First-principles data

We ran DFT (PBEsol) on Ga5Ge (Cmmm) and found that its formation energy per atom is 0.06 eV/atom.

When Tl4NiPtBr8 (I4/mmm, #139) is calculated with DFT (PBEsol), the formation energy per atom is -0.68 eV/atom.

We ran PET-OMAD-S (machine-learned potential) on a sheet of Sn2Se3Te (Pmn21) (1 layer) (remark: doubtful: it includes the strain energy of another functional's geometry) and found that its formation energy per atom is -0.25 eV/atom.

When LaY3Si4 (Amm2) is calculated with DFT (r2SCAN), the formation energy per atom is -0.84 eV/atom.

When Th2NAsO (P2/m, #10) is calculated with DFT (r2SCAN), the formation energy per atom is -2.59 eV/atom.

When WReSe4 (Pmmn, #59) is calculated with rVV10, the formation energy per atom is -0.25 eV/atom.

When La2Pd6Al (R-3m, #166) is calculated with hybrid DFT (HSE06) (remark: doubtful: it includes the strain energy of another functional's geometry), the formation energy per atom is -1.06 eV/atom.

When WPt5Zn4 (P4/mmm, #123) is calculated with OFR2 (remark: doubtful: it includes the strain energy of another functional's geometry), the formation energy per atom is -0.49 eV/atom.

We ran DFT (PBEsol) on YScPd2Ga2 (P-3m1, #164) and found that its formation energy per atom is -0.90 eV/atom.

We ran hybrid DFT (HSE06) on Ga3SiSn4Bi4 (Cm, #8) and found that its formation energy per atom is 0.21 eV/atom.

We ran LDA+SOC on Hf2N (Pnnm, #58) (remark: doubtful: it includes the strain energy of another functional's geometry) and found that its formation energy per atom is -1.47 eV/atom.

When Pb3Se2S (Cmcm, #63) is calculated with SOGGA, the formation energy per atom is -0.46 eV/atom.